With r2SCAN50, we obtain for Mg4SiGeO8 (space group P3m1) a calculated direct band gap of 9.445 eV.

Calculations on V3Zn (space group P4/mmm) with r2SCAN yield an electronic DOS in a window of about ±0.2 eV centered on the Fermi energy of 0.881 states/eV per atom, an average band velocity magnitude at E_F of 2.753 10⁵ m/s, an orientationally averaged unscreened plasma frequency of 4.329 eV, an intraband plasma energy for polarisation parallel to the basal plane of 4.666 eV, a Drude plasma energy ħω_p along the c axis of 3.562 eV and a product of resistivity and electron mean free path, averaged over directions of 8.931 10⁻¹⁶ Ω m².

Calculations on RuPdNi2 (space group P4/mmm) with HSE06 (remark: doubtful: a missing or small moment may come from starting with too little spin, or none) yield a c13 of 204.6 GPa, a c33 of 278.9 GPa and a c44 of 144.3 GPa.

With PBEsol, we obtain for B2AsP (space group P-4m2) (3/3 SL) a calculated band gap of 0.70 eV.

Calculations on NiCN2 (space group R-3m) (-4.5% equibiaxial strain in (0001)) with r2SCAN+rVV10 yield a magnetic moment per atom of 0.00 μB per atom.

With PBEsol+DMFT, we obtain for CoPtSe4 (space group P2/m) (-1.5% uniaxial strain parallel to [010]) a largest lasting magnetic moment of any d shell in the paramagnetic regime of 0.057 μB, a largest instantaneous d-shell moment m_inst of 1.338 μB and a mass enhancement m*/m of 1.113.

Calculations on Pb6S5 (space group C2/m) with PET-OMAD-S (machine-learned potential) yield a min. optical phonon freq. at Γ (imag. as negative) of 31.81 cm⁻¹.

With HSE06+D3, we obtain for AgNCO (space group Cmcm) (-0.8% biaxial strain in the (010) plane) (remark: doubtful: it relaxed to a cell whose proportions differ from the given one's by over 8%; without LO-TO splitting) a highest-frequency Γ mode without LO–TO splitting of 2293 cm⁻¹.

With GW (G0W0@r2SCAN), we obtain for Au3AlGa2O6 (space group C2/m) a calculated band gap of 1.27 eV.

Calculations on La2PdCuGe2 (space group P-6m2) with r2SCAN+SOC yield an electronic DOS in a window of about ±0.2 eV centered on the Fermi energy of 0.488 states/eV per atom.

With DD-r2SCANH, we obtain for K2CdBr2Cl2 (space group C2/m) (-2.25% equibiaxial strain in (001)) a calculated band gap of 6.38 eV.

With LDA, we obtain for LaFe2Ga2 (space group I4/mmm) a calculated band gap of 0.00 eV.

Calculations on Rb2LaBiSe4 (space group P2/m) with DD-RSH-CAM yield a calculated band gap of 2.67 eV.

Calculations on hexagonal Fe2Ge with HSE06 yield an electronic DOS in a window of about ±0.2 eV centered on the Fermi energy of 0.421 states/eV per atom, an electron spin polarization in an energy window around E_F of -44.35 % and a highest spin magnetic moment among all atomic sites of 3.142 μB.

Calculations on ScBr3 (space group R-3) with HSE06+D3 yield an average volume per atom of 31.9 Å3/atom.

Calculations on WMoPtAl (space group F-43m) with MACE-MPA-0 (machine-learned potential) yield a min. optical phonon freq. at Γ (imag. as negative) of 97.04 cm⁻¹.